Calculated properties

r²SCAN+rVV10 run on Hf(0001)–CaO(001) interface finished: interface spacing = 2.54 Å
DFT (r2SCAN) run on crystalline Nb3ZrN4 on amorphous HfSiO4 with 2 O/nm² between them (remark: a learned potential made the glass) finished: vacuum work function of the electrode cleaved from the insulator = 4.845 eV, unrelaxed work of separation = 2.603 J/m^2
DFT (r2SCAN) run on Pt3Si/4H-SiC(0001) contact finished: specific interfacial energy = 0.38 J/m^2
r²SCAN+rVV10 with HSE06 band edges run on Bi4Si3O12(100) (I-43d)/SiO2(001) (P4_12_12) interface finished: VBO (Bi4Si3O12 − SiO2) = 1.96 eV
r²SCAN with hybrid band edges run on a-TaYO4/4H-SiC stack (remark: a learned potential made the glass; this method failed a lab check: barrier for electrons) finished: CBO (TaYO4 − 4H-SiC) = 0.308 eV
r²SCAN with HSE06 band edges run on TaPd3 on 3C-SiC(110) (remark: this method failed its lab check) finished: n-type SBH = 0.84 eV, p-type SBH = 1.38 eV
r²SCAN+rVV10 run on Nb3Se4(10-10) (P6_3/m) on Ag2BaSnSe4(001) (I222) finished: shortest film–substrate distance = 2.55 Å, interface dipole Δ = -1.12 eV
r²SCAN+rVV10 with HSE06 band edges run on Ag2BaGeS4(110) (I-42m)/HfS2(0001) (P-3m1) interface finished: VBO (Ag2BaGeS4 − HfS2) = 1.23 eV, CBO (Ag2BaGeS4 − HfS2) = 1.01 eV
r²SCAN+rVV10 run on MoC(11-20) (P-6m2) on CaMgC2O6(10-11) (R-3) (remark: this method failed a lab check: work of separation) finished: interfacial work of separation = 0.82 J/m^2
r²SCAN+rVV10 run on Ag(111) on TeO2(101) (paratellurite structure) finished: interface spacing = 2.39 Å
r²SCAN+rVV10 with HSE06 band edges run on Co2MnSi(110) (Fm-3m) contact to GaN(110) (F-43m) (remark: this method failed a lab check: a barrier's change between two metals on one substrate) finished: n-type SBH = 1.06 eV, p-type SBH = 1.94 eV
r²SCAN+rVV10 run on VP(10-10) (P6_3/mmc) on InAs(100) (F-43m) finished: shortest film–substrate distance = 2.54 Å, interface dipole Δ = -0.22 eV
r²SCAN+rVV10 run on LaBi(100) (Fm-3m) on GeTe(100) (Fm-3m) finished: shortest film–substrate distance = 2.88 Å, interface dipole Δ = -0.57 eV
r²SCAN+rVV10 with HSE06 band edges run on NdCd(110) (Pm-3m) contact to RbHoO2(10-14) (R-3m) (remark: this method failed a lab check: a barrier's change between two metals on one substrate; 4f levels left out) finished: n-type SBH = 1.33 eV, p-type SBH = 3.73 eV
DFT (r2SCAN) run on crystalline ReW gate electrode on a-HfO2, interfacial oxygen 4.5 nm⁻² (remark: a learned potential made the glass) finished: vacuum work function of the electrode cleaved from the insulator = 5.733 eV, unrelaxed work of separation = 3.872 J/m^2
DFT (r2SCAN) run on PtSn/CdS(10-10) contact finished: specific interfacial energy = 0.82 J/m^2
r²SCAN+rVV10 run on PdCoO2(0001) (R-3m) on YScO3(110) (Pnma) finished: shortest film–substrate distance = 2.00 Å, interface dipole Δ = 1.41 eV
HSE06+SOC run on InAs0.75P0.25/In0.875Ga0.125As on InAs0.75P0.25(001) finished: CBO (In0.875Ga0.125As − InAs0.75P0.25) = -0.117 eV, VBO (InAs0.75P0.25 − In0.875Ga0.125As) = -0.091 eV, computed energy gap of InAs0.75P0.25 = 0.544 eV, computed energy gap of In0.875Ga0.125As = 0.335 eV
r²SCAN+rVV10 run on TiTc(110) (Pm-3m) on CaHI(001) (P4/nmm) finished: shortest film–substrate distance = 2.75 Å, interface dipole Δ = 1.21 eV
DFT (r2SCAN) run on MoSi2/Si(110) contact, with segregated As finished: specific interfacial energy = 1.62 J/m^2
r²SCAN+rVV10 with HSE06 band edges run on K2Se(110) (Fm-3m)/RbH(100) (Fm-3m) interface finished: VBO (K2Se − RbH) = 0.20 eV, CBO (K2Se − RbH) = -0.74 eV
r²SCAN+rVV10 with HSE06 band edges run on TiSi2(010) (Cmcm) contact to Sr3SiO(010) (Pnma) (remark: this method failed a lab check: a barrier's change between two metals on one substrate) finished: n-type SBH = 0.75 eV, p-type SBH = -0.06 eV
r²SCAN+rVV10 run on LuS(100) (Fm-3m) on Ca3WO6(010) (P2_1/c) (remark: this method failed a lab check: work of separation) finished: interfacial work of separation = 1.73 J/m^2
r²SCAN+rVV10 with HSE06 band edges run on ScAlO3(001) (Pnma)/InAs(110) (F-43m) interface finished: VBO (ScAlO3 − InAs) = -2.86 eV, CBO (ScAlO3 − InAs) = 3.38 eV
r²SCAN+rVV10 with HSE06 band edges run on P213 RhSi(110) on P-4m2 AlGaAs2(112) [zincblende (110)] (remark: this method failed a lab check: a barrier's change between two metals on one substrate) finished: n-type SBH = 0.94 eV, p-type SBH = 0.81 eV
r²SCAN+rVV10 run on CoAl(110) on NiGe(011) (MnP structure) finished: interfacial work of separation = 2.57 J/m^2, adhesion energy Wad (capped at twice the metal's surface energy) = 2.57 J/m^2, contact angle = 92 degrees, interface spacing = 1.82 Å
r²SCAN+rVV10 run on RuAl(110)–Mo2N(100) interface finished: interface spacing = 2.26 Å
r²SCAN+rVV10 run on Ti(0001) (P6_3/mmc) on TiPtSn(110) (F-43m) (remark: this method failed a lab check: work of separation) finished: interfacial work of separation = 3.95 J/m^2
r²SCAN+rVV10 run on PbSb2O6(10-11) (P-31m) on InGaN2(110) (Pmc2_1) [wurtzite (10-10)] finished: interfacial work of separation = 1.25 J/m^2, shortest film–substrate distance = 1.94 Å, interface dipole Δ = 0.49 eV
r²SCAN+rVV10 with HSE06 band edges run on InGaAs2(112) (P-4m2) [zincblende (110)]/NiFe2O4(100) (Imma) [spinel (110)] interface finished: VBO (InGaAs2 − NiFe2O4) = 1.40 eV, CBO (InGaAs2 − NiFe2O4) = -0.56 eV
DFT (r2SCAN) run on Cr3W on amorphous HfO2 (remark: a learned potential made the glass; this method failed a lab check: effective work function on HfO₂) finished: effective work function = 3.903 eV
DFT (r2SCAN) run on Al/α-Ga2O3(0001) contact finished: specific interfacial energy = -5.50 J/m^2